Computed values

Calculations on the reaction [C5H4N]* + Hf(NMe2)4 → NMe2* + [C5H4N]Hf(NMe2)3* (Hf(NMe2)4 = tetrakis(dimethylamido)hafnium) at a full inhibitor layer of pyridine (bound by pyridine → C5H4N* + ½ H2; 4.6 per nm²), less one molecule per cell, on clean molybdenum (110) surface (1.54 nm² surface unit cell) with r²SCAN+rVV10 (remark: not checked against measurements) yield a reaction energy (from the separated reactants to the adsorbed products) of -0.54 eV.